Simulation summary

With r2SCAN meta-GGA, we obtain for a neutral thallium vacancy defect in B2 TlCa (32-atom cell) a mean outward shift of the defect site's first shell of neighbours of -0.037 Å and a largest shift of a host atom of 0.037 Å.

Calculations on Co substituting for Si (site 4 of 7) in SnSi7 (space group R3m) (under +1% of biaxial strain in the (0001) plane, 14.3% Co) with GGA-PBE yield a calculated gap between filled and empty levels of 0.000 eV.

With r2SCAN meta-GGA, we obtain for the (100) surface of Ge4Si (space group C2/m) (17.1 Å film, hydrogen-capped) (remark: doubtful: the cell's symmetry or starting geometry may have kept it from a lower structure) an electron affinity of 3.44 eV.

With optB88-vdW, we obtain for a free-standing 2D crystal of BN (space group Fmm2, #42) (5 layers) an electron affinity of 2.24 eV. Experimentally, BN (cubic, F-43m) has an electron affinity of -0.3 eV.

With RPBE, we obtain for a (001)-oriented slab of InTe (about 9 Å thick, with Ga for the outermost In) a calculated band gap of 0.00 eV.

Calculations on the (100) surface of Na2La2Sb2O (space group Imm2) (11.7 Å film) with GGA-PBE (remark: doubtful) yield a work function of 3.22 eV.

Calculations on NbSi2 (space group P3_212, #153) with GGA-PBEsol yield a lattice constant a of 4.769 Å and a lattice constant c of 6.566 Å.

Calculations on the (11-20) surface of InGaAlAs3 (space group P3m1) (4.1 Å film) with GGA-PBEsol yield a calculated smallest direct gap of 1.800 eV.

With r2SCAN meta-GGA, we obtain for a neutral silicon vacancy defect in A15 V3Si (32-atom cell) (remark: doubtful: the average over energy may be far from the value at the Fermi level itself, and can even change the other way) a density of states within about 0.4 eV of the Fermi level of 1.159 states/eV per atom.

With GGA-PBE, we obtain for a (11-20) slab of CoPdOSe (space group R3m, #160) (6.3 Å film) a mean distance to the nearest neighbour of 1.994 Å, a distance between the film's outermost nuclei of 5.199 Å and a shortest distance between two atoms of 1.797 Å.

With r2SCAN meta-GGA, we obtain for a neutral carbon vacancy defect in alpha-Ta2C (space group P-3m1, #164) (27-atom cell) a mean outward shift of the defect site's first shell of neighbours of 0.039 Å and a largest shift of a host atom of 0.039 Å.

Calculations on a (010) slab of Cd4SSe3 (space group Cm, #8) (8.7 Å film) with GGA-PBE yield an ionization energy of 5.88 eV.

With PET-MAD-S 1.6 (machine-learned potential), we obtain for Al6P4SbAs (space group Cm) a bulk modulus of 70 GPa.

With DFT-LDA, we obtain for a (11-20) slab of ZnCdO2 (space group P3m1, #156) (5.1 Å film) (remark: doubtful: it includes the strain energy of another functional's geometry) a surface energy of 1.16 J/m2.

With SevenNet-l3i5 (machine-learned potential), we obtain for a (11-20) slab of GaScO3 (space group R-3, #148) (5.2 Å film) a surface energy of 1.20 J/m2.

With BLYP, we obtain for W substituting for Zr in α-ZrSi (space group Pnma) (25% W) a density of states within about 0.4 eV of the Fermi level of 0.512 states/eV per atom.

With GGA-PBE, we obtain for a neutral gold vacancy defect (next to 6 Au, 2 Pd and 4 Pt) in Au2PdPt (space group P2/m, #10) (32-atom cell, from the pure elements) a formation energy of 0.90 eV.

With GGA-PBE, we obtain for a neutral S-on-Se antisite in Sr4Se3S (space group Pm-3m) (32-atom cell, from the pure elements) a formation energy of -0.15 eV.

Calculations on AlB2P3 (space group P3m1, #156) with PET-OMAD-S+D3(BJ) (machine-learned potential) yield a volume of 13.8 Å³/atom.

With WC, we obtain for a (001) film of In (about 13 Å thick, with Zn for the outermost In) (remark: doubtful) a density of states within about 0.2 eV of the Fermi level of 0.405 states/eV per atom.

Calculations on CoMnLi2As2 (space group P-4m2, #115) with GGA-PBE (remark: doubtful) yield a density of states within about 0.2 eV of the Fermi level of 0.580 states/eV per atom, a spin polarisation near the Fermi level of 0.46 % and a largest spin moment on one atom of 2.506 μB.

Calculations on Ni3Fe2Mn (space group Pmmm, #47) with MEAM (force field) yield a lowest optical phonon at the zone centre (negative if imaginary) of 50.26 cm⁻¹.

Calculations on the (0001) surface of alpha-quartz GeO2 (space group P3121) (11.6 Å film) with r2SCAN+rVV10 yield a calculated smallest direct gap of 4.120 eV. Experiment gives bulk GeO2 (hexagonal, quartz type, P3121) a band gap of 6.6 eV.

With RPBE, we obtain for a (10-10) slab of Fe2Cr (space group P-3m1, #164) (13.7 Å film) (remark: doubtful) a net magnetic moment of 1.28 μB/atom.